Ca2Ir3ZnAl4 (P-4m2) / DFT-r2SCAN / avg. Bader vol. (Ca): 13.3 Å³ / avg. Bader vol. (Ir): 35.1 Å³ / avg. Bader vol. (Zn): 18.6 Å³ / avg. Bader vol. (Al): 7.8 Å³
Br4 K2 Na1 Tl1 (P2/m) / r2SCAN+rVV10 shifted to the HSE06 gap / long-wavelength limit of the optical refractive index n_∞: 1.78 / electronic contribution to the dielectric constant: 3.18 / n(589 nm): 1.83 / long-wavelength refractive-index anisotropy: 0.021 / double refraction for 589 nm light: 0.024 / Abbe number V_d: 25
Cr1 O3 Sm1 (Pnma) / DFT-r2SCAN / Néel temperature excluding 4f moments: 140 K / T_MF (4f moments excluded): 196 K / Curie-Weiss temperature Θ_CW (4f moments not included): -208 K / spin-wave bandwidth: 36 meV / maximum magnon velocity: 12 km s⁻¹
As4 Ca1 Rh6 (P-6m2) / DFT-r2SCAN / ρλ figure of merit along the worst transport axis: 19.1 ×10⁻¹⁶ Ω m²
Mg2TeSe (R-3m) / r2SCAN shifted to the HSE06 gap + spin-orbit coupling / computed excess of the optical onset over the energy gap: 1.38 eV / direct absorption onset at α = 10 μm⁻¹: 3.68 eV / α at 589 nm (direct transitions only): 0.62 per μm / ideal solar conversion efficiency of a 0.5 micron thick PV cell without phonon-assisted absorption: 5.6 %
Ir6 Rh1 Sc1 (Fm-3m) / DFT-r2SCAN / Im ε_inter at ħω = 0.5 eV: 172 / Im ε_inter at ħω = 0.75 eV: 113 / Im ε_inter at ħω = 1 eV: 60 / Im ε_inter at ħω = 1.25 eV: 54 / Im ε_inter at ħω = 1.5 eV: 41 / Im ε_inter at ħω = 2 eV: 32
La2Cu7Al (P-4m2) / DFT-r2SCAN / ΔE_f: -0.2 eV atom⁻¹
Cu4 La1 Mg1 Sc2 (R-3m) / DFT-r2SCAN / electric field gradient V_zz at La: -7.87 ×10²¹ V/m² / EFG asymmetry (La): 0.00 / magnitude of the La quadrupole coupling constant: 39.2 MHz / maximum lanthanum nuclear quadrupole resonance (NQR) frequency: 8.40 MHz / electric field gradient V_zz at Sc: 4.98 ×10²¹ V/m² / EFG asymmetry (Sc): 0.00
K2Cr2AsSe6 (C2/m) / r2SCAN+rVV10 shifted to the HSE06 gap / long-wavelength limit of the optical refractive index n_∞: 2.98 / electronic contribution to the dielectric constant: 8.86 / n(589 nm): 3.46 / long-wavelength refractive-index anisotropy: 0.569 / double refraction for 589 nm light: 1.018 / direct absorption onset at α = 1 μm⁻¹: 1.08 eV
Li2OsO4 (P-1), 189Os Mössbauer spectrum / DFT-r2SCAN / δ(Os) relative to the ¹⁸⁹Ir source: -1.04 mm/s
LaMg5Zn2 (Immm) / DFT-r2SCAN / incompressibility: 47 GPa
Ni1 Sn2 Sr1 (Cmcm) / DFT-r2SCAN / ΔE_f: -0.5 eV atom⁻¹
Ba6 Ni5 O15 (R32) / r2SCAN+U / hole effective mass in the ab plane: 22 mₑ / hole effective mass along the c axis: 19 mₑ
Tl2Ni2US4 (C2/m) / DFT-r2SCAN / magnitude of the spin contribution to the nickel magnetic moment in the presence of SOC: 0.76 Bohr magnetons / magnitude of the spin contribution to the uranium magnetic moment in the presence of SOC: 1.61 Bohr magnetons / total spin magnetization with SOC: 0.11 μB per formula unit
Cd1 Hg1 S2 (P3m1) / r2SCAN+rVV10 / conduction-band density-of-states effective mass: 0.078 mₑ / 300 K effective density of conduction-band states N_C: 5.5e+17 cm⁻³ / E_CB2 − E_CB1: 1.85 eV / effective hole mass: 0.96 mₑ / valence-band density-of-states effective mass: 1.5 mₑ / VB effective density of states at 300 K: 4.7e+19 cm⁻³
Ga3 La2 Zn1 (Fmmm) / DFT-r2SCAN / DOS at E_F: 0.55 per eV per atom